Computed values

Compound, System, Functional, Remark, ⁹¹Zr anisotropic hyperfine coupling constant b (A∥ = a + 2b) [MHz]
monoclinic zirconia, "substitutional gold on the zirconium site (Au_Zr), charge 0, spin 1/2, about C1 symmetry, nucleus: Zr with 7 O at 2.06 to 2.25 Å, 4.77 Å from the atom with the most spin", r²SCAN on HSE06 geometries, this charge is never the stable one; the isotropic part lacks core polarization; in a test radical the isotropic part was over 25% off the all-electron value, -0.58